At the LDA level, V_Ba[0] in EuGe2-type barium disilicide (27-atom cell, Ba-rich) (remark: doubtful: it includes the strain energy of another functional's geometry) shows an E_f of 2.90 eV. At the mBEEF level, V_O[0] (next to 1 Ir and 2 Sc) in Sc₂IrCrO₈ (scandium iridium chromium oxide) (Cmmm, No. 65) (24-atom cell, from the pure elements) (remark: doubtful: it includes the strain energy of another functional's geometry) shows an E_f of 3.13 eV. According to optPBE-vdW, Ru_Ni[0] (site 2 of 3) in Nb-Ru-Ni-Al compound Nb₂Ru₃Ni₃Al₄ (P1, No. 1) (36-atom cell, from the pure elements) (remark: doubtful: it includes the strain energy of another functional's geometry) has an E_f of -0.26 eV. According to HSE, Cd_Zn[0] in ordered Cd₀.₇₅Zn₀.₂₅S₀.₂₅Te₀.₇₅ (R3m, No. 160) (32-atom cell, from the pure elements) has an E_f of 0.05 eV. At the MACE-MPA-0+D3(BJ) (machine-learned potential) level, P_Al[0] (site 4 of 4) in Al₄In₂P₅Sb (Cm, No. 8) (36-atom cell, from the pure elements) shows an E_f of 2.53 eV. According to LDA, N_P[0] (site 1 of 2) in Al₂In₂NP₃ (Pmm2, No. 25) (32-atom cell, from the pure elements) (remark: doubtful: it includes the strain energy of another functional's geometry) has an E_f of 0.08 eV. At the GGA-PBEsol level, a neutral Mg-on-Cd antisite in CsMg3CdAs3 (Pmm2) (32-atom cell, from the pure elements) shows an E_f of -0.76 eV. According to LDA, V_S[0] (site 4 of 4) in ZrWMo₂S₈ (zirconium tungsten molybdenum sulfide) (P-6m2, No. 187) (36-atom cell, from the pure elements) (remark: doubtful: it includes the strain energy of another functional's geometry) has an E_f of 2.94 eV. According to GGA-PBEsol, V_Ge[0] (site 1 of 2) in Ge₂Si₅ (I-4m2, No. 119) (70-atom cell, Ge-rich) has an E_f of 2.90 eV. According to r²SCAN+D3(BJ), a neutral Mg-on-W antisite in MgWPd6 (P4/mmm) (32-atom cell, from the pure elements) (remark: doubtful: it includes the strain energy of another functional's geometry) has an E_f of -2.20 eV. According to PET-OMat-S (machine-learned potential), a neutral Al vacancy in HfPd6Al (P4/mmm) (32-atom cell, from the pure elements) has an E_f of 3.52 eV. According to LDA, Sᵢ[0] in KIrS₂ (potassium iridium sulfide) (R-3m, No. 166) (28-atom cell, from the pure elements) (remark: doubtful: it includes the strain energy of another functional's geometry) has an E_f of 0.94 eV. According to MACE-MPA-0 (machine-learned potential), V_I[0] (site 2 of 3) in CuI₃ (copper iodide) (P-1, No. 2) (32-atom cell, Cu-rich) (remark: doubtful: it relaxed to a cell whose proportions differ from the given one's by over 8%) has an E_f of -0.11 eV. According to vdW-DF3-opt2, V_In[0] (12-fold site) in Y-Ni-In compound Y₃NiIn₅ (P31m, No. 157) (27-atom cell, from the pure elements) (remark: doubtful: it includes the strain energy of another functional's geometry) has an E_f of 1.68 eV. At the HSE level, Hᵢ[0] in Ni-Ag-Cu compound NiAgCu₂ (I4/mmm, No. 139) (32-atom cell, from the pure elements) (remark: doubtful: it includes the strain energy of another functional's geometry) shows an E_f of 0.18 eV. At the GGA-PBEsol level, V_Y[0] in Y-Cu-Ga compound YCu₂Ga₂ (I4/mmm, No. 139) (25-atom cell, from the pure elements) shows an E_f of 4.37 eV.